At the PET-MAD-S 1.6 (machine-learned potential) level, Ge4Si (Imma) (-1.5% biaxial strain in the (010) plane) shows an energy relative to the unstrained cell of 4.620 meV/atom and a mean in-plane stress, positive in tension of -2.217 GPa.
According to vdW-DF-cx, Sn2AsI (R-3m) (at 6 GPa) has a density of states within about 0.2 eV of the Fermi level of 0.165 states/eV per atom and a mean Fermi velocity of 6.198 10⁵ m/s.